Q: What does HSE06 give for a (101) film of Sc3PdGa2 (about 9 Å thick ({310} on the underlying cubic axes), with Al for the outermost Ga)?
A: The workfunction is 3.51 eV.

Q: What does SCAN+rVV10 give for the SnInRh2 (100) surface (I4/mmm, tetragonal) (4.4 Å thin film)?
A: The workfunction is 4.66 eV.

Task: estimate the PBEsol result for BeHgS2 (Pmn21).
Answer: volumetric mass density 6.017 g/cc, mean nearest-neighbour distance 2.190 Å, cell parameter a 3.688 Å, length of lattice vector b 7.658 Å, lattice parameter c 5.350 Å and average bond length from Hg to its 4 closest atoms 2.525 Å

Q: What does r²SCAN give for the InPt2Ca (10-10) surface (P63/mmc, hexagonal) (11.8 Å thin film)?
A: The workfunction is 3.73 eV.

Q: What does r2SCAN+SOC give for Pd on the Mo site in A15 IrMo3 (site fraction 1/24)?
A: The substitution energy is 0.31 eV.

Task: estimate the r2SCAN+D3(BJ)-ATM result for As on the S site in LuSBr (Pmmn, orthorhombic) (site fraction 1/8) (remark: doubtful: it includes the strain energy of another functional's geometry).
Answer: substitution energy 3.58 eV

Q: What does optB88-vdW give for the (11-20) surface of Ti2Ir3Sn2 (R3m) (4.4 Å film)?
A: The workfunction is 4.40 eV.

Task: estimate the HSE06 result for Ca2AuZn2As3 (P63/mmc).
Answer: computed E_LUMO − E_HOMO 0.050 eV

Q: What does EAM (force field) give for the NiPt2Fe3 (010) surface (C2/m, monoclinic) (7.9 Å thin film)?
A: The specific surface energy is 2.57 J/m^2.

Q: What does HSEsol+SOC give for PtSrO3 (R-3, rhombohedral)?
A: The computed minimum direct energy gap is 3.032 eV and the hole eff. mass (directional harmonic avg.) is 3.072 m_0.

Task: estimate the r2SCAN+SOC result for MoNb2Hf (P4/mmm, tetragonal).
Answer: density of states within about 0.2 eV of the Fermi energy 1.166 states/eV per atom and mean Fermi velocity ⟨v_F⟩ 4.192 10⁵ m/s

Task: estimate the r²SCAN result for NiPdPt3Fe5 (P4mm, tetragonal) (remark: without LO-TO splitting).
Answer: top zone-centre optical mode 263 cm⁻¹

Task: estimate the HSE06 result for the (101) surface of Sr2Cu (I4/mcm) (7.7 Å film).
Answer: computed band gap 0.00 eV

Q: What does PET-OMAD-S+D3(BJ) (machine-learned potential) give for a sheet of WSTe (Imm2, orthorhombic) (1-layer)?
A: The cleavage energy E_cl is 0.97 J/m^2.

Q: What does HSE06 give for neutral antisite Ni on the Cr sublattice in CrNiNa2F7 (Imma, orthorhombic) (44 atoms per supercell) (remark: not the ground state)?
A: The computed maximum bandgap in the neighbourhood of the Fermi energy is 4.606 eV, the computed E_LUMO − E_HOMO is 0.000 eV, the total magnetization of the cell is 18 μ_B and the largest local magnetic moment (spin contribution) is 2.591 μ_B.

Task: estimate the r²SCAN result for Ni2PdFeMn2 (P4mm, tetragonal).
Answer: average volume per atom 12.9 Å^3/atom

Task: estimate the r²SCAN result for In2ZnCu2Se2S3 (Cm, monoclinic).
Answer: mixing energy relative to Cu2ZnIn2Se5 and Cu2ZnIn2S5 in the Cm structure 6.987 meV atom⁻¹

Task: estimate the TM result for SnIn9Mg2 (P4/mmm, tetragonal).
Answer: density of states within about 0.4 eV of the Fermi energy 0.440 states/eV per atom

Task: estimate the optB88-vdW result for the Zn6HfSc2 (10-10) surface (P6/mmm, hexagonal) (19.3 Å thin film).
Answer: workfunction 4.26 eV

Q: What does r2SCAN+D3(BJ)-ATM give for a neutral O vacancy (site 1 of 3) in Sr2LaTaO6 (P21/c) (40-atom cell, from the pure elements) (remark: doubtful: it includes the strain energy of another functional's geometry)?
A: The energy of formation is 7.01 eV.

Q: What does HSE06 give for a neutral La-site vacancy (12-fold site) in Sn2RhLa6 (P31m, trigonal) (27 atoms per supercell)?
A: The density of states within about 0.4 eV of the Fermi energy is 0.820 states/eV per atom.

Q: What does HSE06 give for the Gd2B3C2 (010) surface (Cmmm, orthorhombic) (20.5 Å thin film)?
A: The computed band gap is 0.00 eV.

Q: What does HSE12 give for a neutral C interstitial in Ni9PtMn2 (Cmmm, orthorhombic) (24 atoms per supercell)?
A: The density of states within about 0.4 eV of the Fermi energy is 0.188 states/eV per atom, the degree of spin polarisation around E_F is -11.23 %, the total magnetization of the cell is 31.05 μ_B and the largest local magnetic moment (spin contribution) is 4.033 μ_B.

Q: What does rVV10 give for HfSeHI (R3m)?
A: The average volume per atom is 21.1 Å^3/atom.

Q: What does r2SCAN+rVV10 give for a neutral Li interstitial in Mo2FeCsO8 (P-3, trigonal) (36 atoms per supercell) (remark: not the ground state)?
A: The total magnetization of the cell is 14 μ_B and the largest local magnetic moment (spin contribution) is 3.974 μ_B.

Task: estimate the HSE06 result for a sheet of ScSbSe2Te (remark: doubtful).
Answer: CBM depth below vacuum 3.60 eV

Task: estimate the rVV10 result for Cl on the S site (site 1 of 3) in SnHfS3Se (P-1, triclinic) (site fraction 1/12).
Answer: computed maximum bandgap in the neighbourhood of the Fermi energy 0.293 eV and computed E_LUMO − E_HOMO 0.000 eV

Q: What does mBEEF give for a neutral In-site vacancy in BiIn2Ag9 (P4/mmm, tetragonal) (24 atoms per supercell)?
A: The density of states within about 0.4 eV of the Fermi energy is 0.292 states/eV per atom.

Task: estimate the HISS result for the (001) surface of Rh8Co (I4/mmm) (7.5 Å film) (remark: not the ground state; doubtful: it includes the strain energy of another functional's geometry).
Answer: specific surface energy 1.58 J/m^2

Q: What does r²SCAN give for a neutral O interstitial in Ga2AgSe4 (P-42m, tetragonal) (28 atoms per supercell)?
A: The density of states within about 0.4 eV of the Fermi energy is 0.300 states/eV per atom.

Task: estimate the PBEsol result for a (110) film of Ti3WRu2 (about 9 Å thick).
Answer: cell parameter a 4.332 Å, length of lattice vector b 9.333 Å, mean nearest-neighbour distance 2.585 Å and height difference Δz between the highest and lowest atoms 6.460 Å

Task: estimate the HSE06 result for FeSc4Te (C2/c, monoclinic) (remark: doubtful: it includes the strain energy of another functional's geometry).
Answer: E_f -0.33 eV atom⁻¹